Calculated properties

Crystal & System & Functional & Remark & Result \\
\hline
a-InGaZnO4 at a low density of 5.53 g/cm³ & Ga atom (bonded to 4 O; to 5 O without the defect; 3.08 Å from the defect) at an O vacancy holding one H (charge -1; as H on metal; the missing O was bonded to 2 In and 1 Ga; nearest metals In at 1.4 Å, In at 2.1 Å, Ga at 2.7 Å, Ga at 3.2 Å and Zn at 3.2 Å) & r²SCAN & such values missed their lab check; a learned potential made the glass; it may ionize in a larger cell; metals trap two of the electrons, and in HSE06 such forms are almost never as stable as charge +1 & ⁷¹Ga quadrupole coupling constant (C_Q) 13.8 MHz; electric field gradient asymmetry parameter 0.83 \\
IrCp(CO) adsorbed on Ir(111) & - & rev-vdW-DF2 & - & shortest bond from adsorbate Ir to surface Ir 2.58 angstrom; shortest adsorbate-to-substrate C–Ir bond distance 1.95 angstrom; maximum Ir–C bond distance in the adsorbate 2.26 angstrom; maximum C–C bond distance in the adsorbate 1.44 angstrom; intra-adsorbate C–O bond length 1.18 angstrom \\
slab model of the orthorhombic Pca21 HfO2 (011) surface (free-standing, 8 cation layers) & polar axis c, with 3 × (O replaced by 2 F) on each face per 37 Å² cell & LDA on r2SCAN+rVV10 geometries & not checked against measurements & parent-crystal ΔE vs. bulk monoclinic (P21/c) 48.6 meV per cation; electron potential energy in vacuum outside the positive polar surface minus that outside the negative one -1.04 eV \\
dissociation of aqueous [NbO(O2)(OH)(H2O)3] into H⁺ and [NbO(O2)(OH)2(H2O)2]⁻ & ligand, in any protonation state: peroxide & DLPNO-CCSD(T)/CBS//B3LYP-D4 plus ωB97M-V/SMD solvation with no outer waters and a literature proton hydration energy & the same calculation in ωB97M-V/SMD missed its lab check; the method's mean absolute error on like measurements is 4.4 log units & −log Ka at 25 °C 6.0 \\